Simulation summary

As1 Ga2 Rh5 [#55], +1.5% (100) biaxial strain | DFT-PBEsol | calculated band gap 0.00 eV
Na2S (sodium monosulfide) [#194] | GW (G0W0@PBE) | calculated band gap 3.08 eV